Calculations on Hf_Ni at the NiSi(100)/Si(111) interface (2D concentration of 1.3×10¹⁴ atoms per cm²) with DFT-r2SCAN (remark: another sort of site lies lower; the contact is strongly strained; an idealized interface; this method failed its lab check) yield a substitutional impurity energy in the bulk of the silicon, referenced to the principal interfacial site of 2.63 eV, an E_rel of an interstitial in bulk Si vs. the main interface site of 2.61 eV, a relative energy when substituting for Ni in the first NiSi atomic layer (main interface site = 0) of 0.37 eV, an energy at the Si site in the second atomic layer of NiSi relative to the main interface site of -0.60 eV, a relative energy E_rel at the nickel site in the 4th atomic plane of NiSi (main interface site as reference) of 0.00 eV and an energy change on moving the impurity from the main interface site to the Ni site in the bulk of NiSi of 1.06 eV.
With DFT-r2SCAN, we obtain for Si→Sb substitution at the NiSi(001)/Si(001) junction interface (2D concentration of 1.12×10¹⁴ atoms per cm²) (remark: the contact is strongly strained; a lone dopant may differ; an idealized interface; this method failed its lab check) an energy change on moving the impurity from the main interface site to the Si site in the bulk of NiSi of 1.65 eV.
Calculations on Al_Si substitutional defect at the Si(001)/C49-TiSi2(010) interface (2D concentration of 1.69×10¹⁴ atoms per cm²) with DFT-r2SCAN (remark: a nearly equal site gives another shift; the contact is strongly strained; an idealized interface; this method failed its lab check) yield a substitutional impurity energy in the bulk of the silicon, referenced to the principal interfacial site of 1.13 eV, a substitutional dopant energy in the sixth silicon atomic layer from the interface, referenced to the primary interface site of 1.05 eV, an energy for Si-site substitution in the third atomic layer of Si with respect to the main interfacial site of 0.66 eV, a ΔE vs. main interface site (Si site, atomic layer 1 of Si) of 0.00 eV, a relative energy of the impurity substituting for Si in the first C49-TiSi2 atomic layer, referenced to the main interface site of 0.09 eV and an energy relative to the main interface site for substitution of Si in the 3rd atomic layer of C49-TiSi2 of 0.17 eV.
With DFT-HSE06, we obtain for NiSi(212)/Si(001) contact with In dopant atoms on interfacial Si sites (2D concentration of 1.69×10¹⁴ atoms per cm²) (remark: the contact is strongly strained; an idealized interface; the same calculation in r2SCAN failed its lab check) a substitutional impurity energy in the bulk of the silicon, referenced to the principal interfacial site of 1.46 eV, an energy for Si-site substitution in the third atomic layer of Si with respect to the main interfacial site of 0.82 eV, a ΔE vs. main interface site (Si site, atomic layer 1 of Si) of 0.00 eV, an energy of the impurity replacing Si in the third atomic layer of NiSi with respect to the main interface site of 0.04 eV and an energy change on moving the impurity from the main interface site to the Si site in the bulk of NiSi of 0.81 eV.
With DFT-HSE06, we obtain for CaF2 on Si(111) with B incorporated on Si sites at the interface (2D concentration of 1.95×10¹⁴ atoms per cm²) (remark: an idealized interface; this method failed its lab check) a substitutional impurity energy in the bulk of the silicon, referenced to the principal interfacial site of -0.02 eV and an energy for Si-site substitution in the third atomic layer of Si with respect to the main interfacial site of 0.00 eV.
Calculations on Ti(0001)/4H-SiC(0001) contact with Al substituted for Si at the interface (2D concentration of 3.05×10¹⁴ atoms per cm²) with DFT-HSE06 (remark: a lone dopant may differ; an idealized interface; the same calculation in r2SCAN failed its lab check on Si and Ge) yield an energy cost of moving the impurity from the main interface site to an Si site deep inside the 4H polytype of SiC of 1.22 eV and an energy relative to the main interface site for a dopant substituting for Si in the 3rd atomic layer of 4H-SiC of 0.00 eV.
Calculations on W substituting for Ti at the interface between C49-TiSi2(010) and Si0.5Ge0.5(001) (2D concentration of 1.62×10¹⁴ atoms per cm²) with DFT-r2SCAN (remark: an idealized interface; this method failed its lab check) yield an energy change on moving the impurity from the main interface site to the Ge site in the bulk of Si0.5Ge0.5 of 4.35 eV, an energy change on moving the impurity from the main interface site to the Si site in the bulk of Si0.5Ge0.5 of 4.30 eV, an E(X_Ti, second atomic layer, C49-TiSi2) − E(main interface site) of 0.00 eV and a relative energy of a dopant substituting for Ti in bulk C49-TiSi2 (main interface site = 0) of 0.87 eV.
With DFT-r2SCAN, we obtain for Ge in place of Si at the interface of PtSi(001) on Si(001) (0.84×10¹⁴ per cm²) (remark: an idealized interface; this method failed its lab check) a substitutional impurity energy in the bulk of the silicon, referenced to the principal interfacial site of 0.12 eV, an energy at the substitutional site in the seventh Si atomic layer relative to the main interface site of 0.12 eV, an energy for Si-site substitution in the third atomic layer of Si with respect to the main interfacial site of 0.07 eV, an energy for Si-site substitution in the second atomic layer of Si with respect to the main interfacial site of 0.02 eV, a ΔE vs. main interface site (Si site, atomic layer 1 of Si) of 0.00 eV and an energy change on moving the impurity from the main interface site to the Si site in the bulk of PtSi of 0.58 eV.